[r2SCAN+rVV10 on rescaled PBEsol geometries] Ru in P6_3/mmc, no. 194, solute element Co at the (0001)-oriented free surface, unreconstructed, with the A step (close-packed, with a square microfacet), on the vicinal (01-19) surface with terraces 10.5 Å wide on average, between A and B steps in turn, one Co per 8.1 Å of step, with Co in place of a top-layer Ru atom in the terrace's middle (remark: this functional magnetizes the slab; a lower electronic state may be missing): Co site moment, m(Co) = 1.9 Bohr magnetons